DFT (PBEsol) run on Ni₄ZrSrP₄ in C2/m, no. 12, -1.5% isotropic strain within the (100) plane finished: unit-cell parameter a = 10.17 Å, lattice parameter b = 3.753 Å, lattice parameter c = 7.562 Å, theoretical density = 6.652 g/cm3, mean nearest-neighbour (NN) spacing = 2.335 Å, minimum first-shell distance around Sr = 2.932 Å
DFT (PBEsol) run on Sn₂Cu₃Ag₃ in Pm, no. 6, +0.75% isotropic strain within the (001) plane finished: unit-cell parameter a = 4.876 Å, lattice parameter b = 4.472 Å, lattice parameter c = 5.925 Å, theoretical density = 9.662 g/cm3, mean nearest-neighbour (NN) spacing = 2.687 Å, minimum first-shell distance around Sn = 2.687 Å